{"formula": "a single Ir adatom on Co(0001)", "case": "unreacted with the surface", "xc": "RPBE", "remark": "the same calculation in r2SCAN+rVV10 missed its lab check", "adsorption energy relative to the isolated gas-phase atom (positive = exothermic) [eV]": 4.98}
{"formula": "amorphous HfO2 with 6.7 OH per 100 Å² of surface", "case": "reaction O-H* + Hf(NEtMe)4 → O-Hf(NEtMe)3* + HNEtMe (Hf(NEtMe)4 = tetrakis(ethylmethylamido)hafnium) at a full inhibitor layer of aniline (bound by aniline + OH* → C6H6N* + H2O; 4.2 per nm²), 1.19 nm² supercell, gas pressure 10 Pa", "xc": "transition-state theory on rev-vdW-DF2//r²SCAN+rVV10", "remark": "not checked against measurements; a surface atom is drawn up, over an unknown barrier; an unconfirmed saddle; crowded by its periodic images; one patch of a glass that a learned potential made; with estimated vibrations", "log10 of the net turnover frequency in s⁻¹ at 150 °C, neglecting competing reactions": -25.9, "log10 of the net turnover frequency in s⁻¹ at 250 °C, neglecting competing reactions": -22.3, "log10 of the net turnover frequency in s⁻¹ at 350 °C, neglecting competing reactions": -19.9}